Computed values

monoclinic (P21/c) Hf0.5Zr0.5O2 with Al on 18.8% of the cation sites and compensating vacancies on 4.69% of the O sites, stress-free, one quasi-random Hf13Zr13Al6O61 cell by PBEsol (remark: not checked against measurements) → energy relative to the polar Pca21 phase -72.3 meV per formula unit
antipolar Pbca phase of ZrO2 with Sb substituted on 12.5% of the cation sites and 3.12% of the O sites vacant for charge compensation, stress-free, one quasi-random Zr28Sb4O62 cell by r2SCAN+rVV10 (remark: not checked against measurements) → energy relative to the polar Pca21 phase 17.7 meV per formula unit
antipolar orthorhombic (Pbca) ZrO2 with Y on 6.25% of the cation sites and compensating vacancies on 1.56% of the O sites, with the dopants filling adjacent cation planes in turn, normal to the polar phase's c axis, stress-free, Zr30Y2O63 cell by r2SCAN+rVV10 (remark: not checked against measurements) → energy relative to the polar Pca21 phase -11.7 meV per formula unit
nonpolar orthorhombic Pbcn HfO2 co-doped with 6.25 cat.% Al and 3.12 cat.% Si and charge-compensated by vacancies on 1.56% of the oxygen sites, stress-free, one quasi-random Hf29Al2SiO63 cell by r2SCAN (remark: not checked against measurements) → energy relative to the polar Pca21 phase 16.9 meV per formula unit